O4 Ti1 V1 [No. 65], uniaxial strain ε = -1% along [001]
functional: PW91
magnetic moment per atom: 0.17 μB/atom

F2 K3 O3 V1 [No. 42]
functional: r²SCAN
magnetic moment per atom: 0.00 μB/atom

MoV3O8 [C2/m]
functional: PBEsol
magnetic moment per atom: 0.32 μB/atom

CdVO2S [P4/mmm]
functional: PBE
magnetic moment per atom: 0.17 μB/atom

Mn4 Se1 Te3 [No. 99], lattice fixed to that of Fe$_{4}$SeTe$_{3}$
functional: rev-vdW-DF2
magnetic moment per atom: 0.74 μB/atom

manganite (HMnO$_{2}$)
functional: PBE
magnetic moment per atom: 0.00 μB/atom

CoNiCu2 [P4mm]
functional: RPBE
magnetic moment per atom: 0.54 μB/atom

CaCu5-type YCo$_{5}$
functional: r²SCAN
magnetic moment per atom: 1.29 μB/atom
expt.: saturation moment per atom 1.39 μB (CaCu5 type, 4.2 K)

Ag1 La1 O6 V2 [No. 123], pressurized to 2 GPa
functional: PBEsol
magnetic moment per atom: 0.14 μB/atom

HfPtVTe6 [P3m1]
functional: PBE+D3(BJ)
magnetic moment per atom: 0.17 μB/atom

BaCuFeAs2 [F222]
functional: PBE
magnetic moment per atom: 0.00 μB/atom

KFeV2O6 [P4mm]
functional: r²SCAN
magnetic moment per atom: 0.00 μB/atom